Computed values

V_O defect in the interface region of a-ZrO2 on a-Al2O3, 3.2 Å into the amorphous ZrO2 from interface 1, at a site bonded to 3 Zr by HSE06 (remark: one site in one model; a metastable level; the glass itself may hold the carrier; a lower structure may be missing; this method missed its lab check; includes rebonding) → energy of the vertical +1 → +2 charge transition level measured from the valence band edge of amorphous ZrO2 3.15 eV, E_relax after vertical transition (+1 → +2) 1.30 eV, mass-weighted structural difference between the equilibrium geometries in charge states +2 and +1 4.3 amu^½ Å